DFT results

* (1 1 0)-oriented SnNiPdTi surface (F-43m), film 6.6 angstroms in thickness: LDA work function φ 4.70 eV
* (11-20)-oriented AuMn2N surface (R-3m), film 5.7 angstroms in thickness: HSE06 (remark: doubtful) work function φ 4.15 eV
* (1 0 0)-oriented Pt4Rh4V surface (I4/mmm), film 8.1 angstroms in thickness: HSE06 work function φ 4.44 eV
* (1 0 0)-oriented CuAg4 surface (I4/m), film 9.5 angstroms in thickness: HSE06 (remark: doubtful) work function φ 3.94 eV
* Ni7Ge2Si (I4/mmm), (100) surface, 3.6 Å film: HISS work function φ 4.87 eV
* (10-10)-oriented In3CuPd2La3 surface (P-62m), film 13.2 angstroms in thickness: r2SCAN work function φ 2.65 eV
* IrNi3B2, (100) film, about 11 Å thick ({111} on the underlying cubic axes), with Rh for the outermost Ir: PBEsol work function φ 4.99 eV
* (1 1 0)-oriented Ag8Sc surface (I4/mmm), film 6.1 angstroms in thickness: HSE06 work function φ 4.19 eV